HSE06 hybrid DFT gives the (100) surface of barium strontium titanium oxide BaSr$_2$TiO$_5$ (space group Immm) (BaSr$_2$TiO$_5$ termination above BaSr$_2$TiO$_5$, from the bulk band edges) an ionization potential (IP) of 4.62 eV.

HSE06 hybrid DFT predicts that the (20-1) surface of niobium chloride NbCl$_4$ (space group C2/m) (3 Cl termination above Cl, from the bulk band edges) has an ionization potential (IP) of 7.21 eV.

r2SCAN+rVV10 gives the (010) surface of AgInTeSe (space group Cc) (Ag termination above InTeSe, from the bulk band edges) an ionization potential (IP) of 5.36 eV.

HSE06 hybrid DFT gives the (010) surface of AsPO5 (space group P212121) (ending in O over O and As, from the bulk band edges) an ionization potential (IP) of 11.10 eV.

r2SCAN meta-GGA gives the (100) surface of barium indium oxide BaIn$_2$O$_4$ (space group P2$_1$/c) (O termination above BaIn, from the bulk band edges) an ionization potential (IP) of 5.43 eV.

r2SCAN meta-GGA predicts that the (101) surface of hafnium zirconium oxide Hf$_7$ZrO$_{16}$ (space group I-4m2) (2 O termination above 2 O and 4 Hf, from the bulk band edges) has an ionization potential (IP) of 7.57 eV.

HSE06 hybrid DFT predicts that the (0001) surface of CaBi2O4 (space group R-3m) (ending in Bi over O, from the bulk band edges) has an ionization potential (IP) of 5.01 eV.

HSE06 hybrid DFT predicts that the (100) surface of SiSe$_2$ (space group P2$_1$/c) (2 Se termination above Si, from the bulk band edges) has an ionization potential (IP) of 6.44 eV.

HSE06 hybrid DFT predicts that the (011) surface of YPO4 (space group P21/c) (ending in O over O and YP, from the bulk band edges) has an ionization potential (IP) of 8.56 eV.

r2SCAN+U+rVV10 predicts that the (010) surface of MnSb$_2$F$_{12}$ (space group P-1) (a half-occupied layer of F termination above Sb, a half-occupied layer of F and Mn, from the bulk band edges) has an ionization potential (IP) of 9.61 eV.

r2SCAN meta-GGA gives the (130) surface of barium niobium fluoride Ba$_2$NbF$_8$ (space group Cm) (F termination above 2 F, from the bulk band edges) an ionization potential (IP) of 4.59 eV.

r2SCAN meta-GGA predicts that the (001) surface of lithium calcium antimonide LiCaSb (space group Pnma) (Li termination above Sb, from the bulk band edges) has an ionization potential (IP) of 2.74 eV.